Simulation summary

DFT-LDA gives RbBe2BO3F2 in R32 a conduction-band effective mass of 0.54 m0. r2SCAN+D3(BJ) gives Ga2S2Te in I4_1md, No. 109 a conduction-band effective mass of 0.40 m0.